tetragonal HfAu₂ (No. 139) by r2SCAN meta-GGA => percent change in lattice parameter a per 1% change in volume 0.39, per cent change in c-axis length for a unit-cell volume change of 1 per cent 0.22
orthorhombic Ba₃Ti₂O₇ (No. 42) by r2SCAN meta-GGA => percent change in lattice parameter a per 1% change in volume 0.37, relative change in lattice constant b (%) for a volume expansion of 1% 0.19, per cent change in c-axis length for a unit-cell volume change of 1 per cent 0.44